DFT results

| compound | symmetry | functional | total magnetic moment per atom [μ_B/atom] |
|---|---|---|---|
| YAuGe | P6$_3$mc | PBE | 0.0 |